Calculated properties

When Hf2S3Se [P3m1] (at 2 GPa) is calculated with PBE+D3(BJ), the mean electron mass is 0.51 electron masses.
We ran LDA on LiInO₂ [R3̄m, No. 166] and found that its mean electron mass is 0.34 electron masses.
When pyrochlore La₂Ti₂O₇ (+2% (001) biaxial strain) is calculated with GGA-PBE, the mean electron mass is 0.93 electron masses.
We ran GGA-PBE on ordered Sc₀.₅In₀.₅N [R3̄m, No. 166] and found that its mean electron mass is 0.70 electron masses.